r2SCAN+rVV10 gives SnSiS4 (space group P-4m2) a bulk modulus K of 32 GPa.